We ran DFT-PBEsol on Na_Al in B3 AlP (charge -2) (remark: its small supercell probably lowers the symmetry) and found that its on-site force constant of Na (softest direction) is 4.9 eV/Å², its on-site force constant of Na (intermediate direction) is 4.9 eV/Å² and its on-site force constant of Na (stiffest direction) is 5.1 eV/Å². We ran DFT (r2SCAN) on Na_Si in 4H-SiC (4H polytype, quasi-cubic (k) Si site, neutral, 3 unpaired electrons) and found that its on-site force constant of Na (softest direction) is 7.0 eV/Å², its on-site force constant of Na (intermediate direction) is 8.4 eV/Å² and its on-site force constant of Na (stiffest direction) is 8.5 eV/Å². When Na on Al's site in wurtzite AlN (P63mc) (charge -2) is calculated with DFT (r2SCAN), the on-site force constant of Na (softest direction) is 8.1 eV/Å², the on-site force constant of Na (intermediate direction) is 10.4 eV/Å² and the on-site force constant of Na (stiffest direction) is 10.4 eV/Å². We ran DFT (r2SCAN) on Na on B's site in BN (F-43m) (charge -2) and found that its on-site force constant of Na (in any direction) is 24.0 eV/Å². We ran DFT-PBEsol on Na_In in ZnInGaO₄ (R3m) (ordered model, charge -2) (remark: its small supercell probably lowers the symmetry) and found that its on-site force constant of Na (softest direction) is 2.7 eV/Å², its on-site force constant of Na (intermediate direction) is 5.6 eV/Å² and its on-site force constant of Na (stiffest direction) is 5.7 eV/Å².